| Compound | Method | Remark | Result |
|---|---|---|---|
| interface between Ni(111) and CaF$_2$(111) (fluorite structure) | r2SCAN+rVV10 with HSE06 band edges | - | Schottky barrier height for electrons 3.59 eV |
| interface between Mo(110) and N-terminated MoN(11$\bar{2}$0) (δ-MoN structure) | r2SCAN+rVV10 | - | work of separation (WoS) 3.59 J/m2; work of adhesion (limited to the metal's work of cohesion) 3.59 J/m2; wetting angle θ 86 degrees; interface distance d$_{int}$ 1.15 Å |
| Sc on a H-terminated diamond(001) substrate | r2SCAN with HSE06 band edges | this method failed its lab check | Schottky barrier height for electrons 4.42 eV; Schottky barrier height for holes 0.87 eV |
| ScN(100) (Fm$\bar{3}$m)/HfGeO$_4$(001) (I4$_1$/a) | r2SCAN+rVV10 | - | work of interfacial separation 1.08 J/m2; minimum interfacial distance 1.96 Å; interface dipole Δ -1.17 eV |
| amorphous HfSiO$_4$ with a crystalline ScVC$_2$ metal gate, with 2 interfacial O atoms per nm² | r2SCAN meta-GGA | a learned potential made the glass | vacuum work function of the electrode cleaved from the insulator 4.144 eV; unrelaxed W$_{ad}$ 2.186 J/m2 |
| Ag$_2$SO$_4$(111) (Fddd)/HfSiO$_4$(110) (I4$_1$/amd) | r2SCAN+rVV10 | - | work of interfacial separation 0.91 J/m2; minimum interfacial distance 2.15 Å; interface dipole Δ -1.51 eV |
| interface between Tl(0001) and CeO$_2$(111) (fluorite structure) | r2SCAN+rVV10 | this method failed a lab check: a work of adhesion's change between two substrates | work of separation (WoS) 0.73 J/m2; work of adhesion (limited to the metal's work of cohesion) 0.73 J/m2; wetting angle θ 57 degrees |
| P-6m2 NbN(10-10) on R-3m NaInSe2(10-14) | r2SCAN+rVV10 | this method failed a lab check: work of separation | work of interfacial separation 0.41 J/m2 |
| InSe(0001) (P$\bar{6}$m2)/CaS(100) (Fm$\bar{3}$m) | r2SCAN+rVV10 with HSE06 band edges | - | valence-band offset (InSe minus CaS) -0.12 eV; conduction-band offset (InSe minus CaS) -2.41 eV |
| MgAl$_2$O$_4$(110) (Fd$\bar{3}$m)/Ag$_2$SeO$_4$(011) (Fddd) | r2SCAN+rVV10 | - | work of interfacial separation 1.42 J/m2; minimum interfacial distance 1.89 Å; interface dipole Δ 1.13 eV |
| Sn on a Ga$_2$AsP(001) substrate | r2SCAN with HSE06 band edges | this method failed a lab check: a barrier's change between two contacts on one III–V crystal; this method failed a lab check: a barrier's change between two nitrides or other such compounds on Si or Ge | Schottky barrier height for electrons 0.97 eV; Schottky barrier height for holes 0.84 eV |
| Si(110) (Fd$\bar{3}$m)/GdGaO$_3$(001) (Pnma) | r2SCAN+rVV10 | - | work of interfacial separation 2.12 J/m2; minimum interfacial distance 1.65 Å; interface dipole Δ 0.61 eV |
| amorphous ZrO$_2$ with a crystalline Nb$_3$TiN$_4$ metal gate, with 4.5 interfacial O atoms per nm² | r2SCAN with HSE06 band edges | a learned potential made the glass; doubtful | Schottky barrier height for holes 3.185 eV |
| SnSe$_2$/Mo$_x$W$_{1-x}$Te$_2$ (x = 0.25) van der Waals heterostructure | r2SCAN+rVV10 with HSE06 band edges | unreliable, as it has next to no gap; this method failed a lab check: barrier for holes | valence-band offset (Mo$_{0.25}$W$_{0.75}$Te$_2$ minus SnSe$_2$) 1.307 eV |
| amorphous HfO$_2$ with a crystalline NbRh metal gate | r2SCAN meta-GGA | a learned potential made the glass; this method failed its lab check | effective work function 4.111 eV |
| amorphous ZrO$_2$ with a crystalline HfTiC$_2$ metal gate, with 2 interfacial O atoms per nm² | r2SCAN with HSE06 band edges | a learned potential made the glass; doubtful | Schottky barrier height for holes 4.244 eV |